splitting of Ru(CH$_{3}$)Cl(CO)$_{3}$* into RuCl(CO)$_{3}$* + CH$_{3}$* on the mixed aluminum/ruthenium-terminated RuAl(110) surface was studied in harmonic transition-state theory on rev-vdW-DF2 (remark: this method missed its lab check on barriers), where its 200 °C forward rate constant, log10(k/s⁻¹) equals 2.1, its 300 °C forward rate constant, log10(k/s⁻¹) equals 4.1, its 400 °C forward rate constant, log10(k/s⁻¹) equals 5.4 and its log10 of the backward rate constant in site⁻¹ s⁻¹ at 300 °C and unit coverages equals 2.8.